Stillinger-Weber (force field) predicts that monoclinic HgCd$_3$SSe$_3$ (Cm) has a K$_0$ of 55 GPa.